Simulation summary

With DFT-r2SCAN, we obtain for Pb2GeF8 (space group C2/m) a mean Pb-site bond distance (CN = 8) of 2.579 angstrom. With DFT-PBEsol, we obtain for Pb2MnWO6 (space group P21/c) (remark: not the ground state) a mean Pb-site bond distance (CN = 8) of 2.679 angstrom.